1. CaRhO6Br (P312): r2SCAN (remark: doubtful: two programs disagree under PBEsol) E_form -0.95 eV atom⁻¹
2. TiNb2Ru4Al (R-3m): MS-PBEl E_form -0.64 eV atom⁻¹